Calculated properties

At the scalar-relativistic ωB97M-V level, a two-atom system of uncharged Hf and Au in free space (lowest state found, referenced to the free atoms) (remark: not checked against measurements; lacks spin-orbit coupling, which matters here) shows an E_int at R = 1.1 Å of 184.4 eV, an E_int at R = 1.2 Å of 115.7 eV, an E_int at R = 1.3 Å of 73.22 eV, an E_int at R = 1.4 Å of 46.50 eV, an E_int at R = 1.5 Å of 29.27 eV and an E_int at R = 1.6 Å of 18.14 eV.